DFT results

| Compound | System | Functional | Remark | ¹⁷O quadrupole coupling C_Q (eQV_zz/h) [MHz] | Electric-field-gradient (EFG) asymmetry η |
|---|---|---|---|---|---|
| amorphous InGaZnO4 | O atom (bonded to 1 In, 1 Ga and 2 Zn; to 2 In, 1 Ga and 2 Zn without the defect; 3.16 Å from the defect) at an O vacancy (charge 0; the missing O was bonded to 2 In, 1 Ga and 1 Zn; nearest metals In at 2.0 Å, In at 2.1 Å, Ga at 2.4 Å, Zn at 2.4 Å and In at 3.2 Å) | r2SCAN | such values missed their lab check; a learned potential made the glass | -2.36 | 0.36 |